Calculations on the surface reaction SiH$_3$OC(CH$_3$)(CHC(CH$_3$)(O))_ads → acac_ads + SiH$_3$_ads on Mo(321) (acac: acetylacetonate) with rev-vdW-DF2 (remark: this method missed its lab check; it probably has a faster way to split) yield an energy of the transition state relative to the gas-phase reactant of -4.08 eV.